First-principles data

Compound & Space group & Case & Method & Result \\
\hline
S4 Sn1 Te1 & P$\bar{1}$, #2 & ordered, space group P$\bar{1}$, 50% unlike pairs & HSE06+D3 & mean atomic volume 25.0 Å3/atom \\
ordered Cd$_{0.125}$Zn$_{0.875}$ & Fm$\bar{3}$m, #225 & - & HSE06 & formation energy 0.08 eV/atom \\
Al2 Cd4 Sr3 & C2/m, #12 & - & HSE06 & mean atomic volume 28.6 Å3/atom \\
Cu1 Mo1 & Pm$\bar{3}$m, #221 & - & optB88-vdW & computed band gap 0.00 eV \\
C3H12TlN & R3m & at 3 GPa & SCAN+rVV10 & mean atomic volume 8.4 Å3/atom \\
Hf8NiPd & P4/mmm & -2% uniaxial strain along [110] & r2SCAN & average DOS within approximately ±0.2 eV of the Fermi level 0.891 states/eV per atom; energy relative to the unstrained structure 2.891 meV atom⁻¹; longitudinal stress in uniaxial tension (+) or compression (−) -2.121 GPa \\
ordered ZnGa$_{0.5}$Al$_{0.5}$ & C2/m, #12 & +2.4% (001) biaxial strain & r2SCAN & mean biaxial stress (tension positive) 1.160 GPa \\
Mg4Co8Al3Si & Pm-3m & on the lattice of Mg4Rh8Al3Si & HSE06 & computed band gap 0.00 eV \\
Be1 Mg2 Te3 & Cmc2$_1$, #36 & - & HSE06+BSE & median energy of optical excitations 4.719 eV \\
Al4 Fe7 Sn1 & P$\bar{3}$m1, #164 & - & r2SCAN & D$_{calc}$ 6.503 g/cm3; mean distance to the closest neighbouring atom 2.461 Å; a-axis length 4.184 Å; c-axis lattice parameter 10.40 Å; average distance from the Sn site to its 14 nearest neighbors 2.799 Å \\
Ag1 Au1 Mo16 & C2/m, #12 & - & r2SCAN & a-axis length 10.03 Å; unit-cell parameter b 9.508 Å; c-axis lattice parameter 6.333 Å; D$_{calc}$ 10.68 g/cm3; mean distance to the closest neighbouring atom 2.679 Å; conventional unit cell angle β 108.5 deg \\
Cl3 Cs1 & R$\bar{3}$m, #166 & - & PBEsol+D3(BJ) & computed band gap 2.60 eV \\